First-principles data

1. stannite-type Cu$_2$S$_4$SnZn, Zn-site Ru ($\mathrm{Ru_{Zn}}$), 1 out of 5: MACE-MPA-0 (machine-learned potential) substitutional energy 2.1 eV
2. BeHgMgS$_3$ (11-20) (#156), d$_{slab}$ = 3.9 Å: r²SCAN+rVV10 calculated electronic band gap 2.8 eV
3. Hf$_2$PtS$_4$Se$_2$ (#156): rVV10 calculated maximum bandgap in the neighbourhood of the Fermi energy 0.390 eV, calculated HOMO-LUMO energy gap ΔE$_{HL}$ 0.390 eV
4. ordered Y$_6$Si$_{0.5}$Ge$_{0.5}$Te$_3$Se$_2$ (#12): BEEF-vdW D(E) averaged from about 0.4 eV below to about 0.4 eV above E$_F$ 0.422 states/eV per atom